First-principles data

r2SCAN predicts that Sr2MgZnSb2F2 (space group P-4m2) has an E_f of -2.08 eV/atom.
HSEsol gives Cu2Si7O15 (space group P21) an E_f of -2.65 eV/atom.
r2SCAN+rVV10 gives KLiAgSbSeS3 (space group P1) an E_f of -0.73 eV/atom.
r2SCAN gives RbBiO3 (space group Fd-3m) an E_f of -1.23 eV/atom.
r2SCAN+rVV10 predicts that MgCdGeTe4 (space group I-4) has an E_f of -0.43 eV/atom.
HSE06 predicts that Ni4Ta2O9 (space group P-3c1) has an E_f of -2.17 eV/atom.
r2SCAN gives Ta36Si17C18Sb (space group P-6m2) an E_f of -0.55 eV/atom.
r2SCAN gives CoScTe (space group F-43m) an E_f of -0.77 eV/atom.